DFT results

Calculations on Sc<sub>2</sub>CS (space group P3m1) with PBEsol (remark: doubtful) yield a hole mass (harmonic mean over directions) of 1.408 m_e and an elastic constant C33 of 119.8 GPa.

With RPBE, we obtain for matlockite (PbFCl) (under biaxial strain of +1.5% in the (001) plane) a hole mass (harmonic mean over directions) of 1.581 m_e.